First-principles data

Crystal; Space group; System; Method; Remark; Result
monoclinic HfO₂; P2₁/c; carbon atom occupying an oxygen lattice site adjacent to an oxygen vacancy defect (CO–VO), minimum-energy configuration at every charge state; HSE06; not checked against measurements; "change in formation energy at a hydrostatic volume change of -1.5% (charge -2, Fermi level at the valence band top) 139 meV; change in formation energy at a hydrostatic volume change of +1.5% (charge -2, Fermi level at the valence band top) -105 meV; change in formation energy at -2% biaxial strain in the (001) plane (charge -2, Fermi level at the valence band top) 290 meV; change in formation energy at +2% biaxial strain in the (001) plane (charge -2, Fermi level at the valence band top) -238 meV; change in formation energy at -1% strain under uniaxial stress along [100] (charge -2, Fermi level at the valence band top) 130 meV; change in formation energy at +1% strain under uniaxial stress along [100] (charge -2, Fermi level at the valence band top) -127 meV"
alpha-quartz SiO2; P3221; F on O's site next to Zr on Si's site, charge +1, C1 symmetry; RPBE at r²SCAN's lattice; -; bond length F-Si (at the defect) 1.597 Å
amorphous InGaZnO4 of low density (4.75 g/cm³); -; "H atom (no metal; nearest O at 2.91 and 3.33 Å; H at 0.747 Å) at an O vacancy holding two H (charge +1; as H2; the missing O was bonded to 1 Ga and 2 Zn; nearest metals Ga at 1.8 Å, Zn at 2.6 Å, Zn at 2.8 Å, In at 3.1 Å and Ga at 3.7 Å)"; LAK on r²SCAN geometries; "not checked against measurements; a learned potential made the glass; the structure isn't a minimum in HSE06; this form is never the stable one in HSE06"; "isotropic ¹H hyperfine coupling 4.1 MHz; principal ¹H hyperfine value (smallest in size) 2.4 MHz; principal ¹H hyperfine value (middle in size) 3.2 MHz; principal ¹H hyperfine value (largest in size) 6.5 MHz"
SiH3Cl adsorbed on Mo(110); -; -; detailed balance with unit sticking on r²SCAN+rVV10//rev-vdW-DF2; "the same calculation in rev-vdW-DF2 missed its lab check on binding energies; some starts fell apart, so it may be short-lived"; "log10 of the desorption rate constant in s⁻¹ (200 °C) -14.0; log10 of the desorption rate constant in s⁻¹ (300 °C) -8.7; log10 of the desorption rate constant in s⁻¹ (400 °C) -5.0"
corundum (Al₂O₃); -; silver atom occupying an aluminum lattice site (AgAl), minimum-energy configuration at every charge state; DD-r²SCAN; "the supercell may bias an open shell's anisotropy; not checked against measurements"; "lowest principal value of the elastic dipole (positive if it expands the crystal) (charge 0) 13.8 eV; middle principal value of the elastic dipole (positive if it expands the crystal) (charge 0) 15.9 eV; highest principal value of the elastic dipole (positive if it expands the crystal) (charge 0) 15.9 eV"
elementary step CH₃CC* + * → CH₃C* + C* on Ru(0001); -; -; RPBE//rev-vdW-DF2; -; activation barrier from the adsorbed reactant 0.96 eV
CF2 adsorbed on bare NiSi(010), in the setting Pnma, whose b is the shortest axis; -; coverage 0.89 per nm², reacted: split into CF (on Ni and Si) and F (on Si), 1 C-F bond opened; vdW-DF2; "not checked against measurements; the thin slab distorts; the surface is metastable, as it has a lower form; other products may be lower"; reactive adsorption energy from the gas (negative if exothermic) -3.90 eV
amorphous In-Ga-O with In:Ga = 3:1; -; "O atom (neighbours Ga at 1.81 Å (which has 3 O), In at 2.11 Å (5 O), In at 2.15 Å (6 O); 2.98 Å from the defect) at an O vacancy (charge +1; the missing O was bonded to 2 In and 2 Ga; nearest metals Ga at 1.8 Å, Ga at 2.2 Å, In at 2.5 Å, In at 2.6 Å and In at 3.6 Å)"; HSE06 on r²SCAN geometries; "a learned potential made the glass; it may ionize in a larger cell; this form is never the stable one in HSE06"; "net s spin on the atom (in its PAW sphere) 0.007 electrons; net p spin on the atom (in its PAW sphere) 0.040 electrons"
Si; Fd3̄m; O_i at the (111) ESF, 0 charge state, referenced to its preferred site in the bulk; r²SCAN (VASP); not checked against measurements; "site energy (0.0 Å from the fault's middle, beside 2 Si) 0.095 eV; site energy (1.8 Å from the fault's middle, beside 2 Si) -0.005 eV; site energy (3.1 Å from the fault's middle, beside 2 Si) -0.030 eV"
zinc-blende InP; -; oxygen atom occupying a phosphorus lattice site (OP), charge 0, spin 1/2, about Td symmetry, nucleus: P with 4 In at 2.56 Å, 7.23 Å from the atom with the most spin, mean of 12 alike, the higher in isotropic coupling's size of 2 such; DD-PBE0 on HSE06 geometries; -; net spin on the atom (in its Voronoi cell) 0.001 electrons
H at an interstitial site in amorphous Ga-Zn oxide (Ga:Zn = 1:1 at. ratio); -; hydroxyl form, q = -1, O bound to Ga/Zn at 1.91/1.97 Å, next-closest O to H 2.39 Å away; r2SCAN; "a learned potential made the glass; this method's wavenumbers just missed their lab check"; "harmonic O-H stretch wavenumber 3672 cm-1; O-H bond length 0.970 Å; Bader charge of H 0.59 e"